Compound; Space group; System; Functional; Unit-cell edge length a [Å]; Unit cell dimension c [Å]; Calculated density [g/cm3]; avg. NN distance r_NN [Å]; Minimum distance from Al to its nearest neighbors [Å]; Longest Al–neighbour distance in the first coordination sphere [Å]
Co2AlSi2 (cobalt aluminum silicide); P-3m1, No. 164; (0001) biaxial strain, ε = -3%; r2SCAN; 3.775; 4.667; 5.796; 2.272; 2.312; 2.312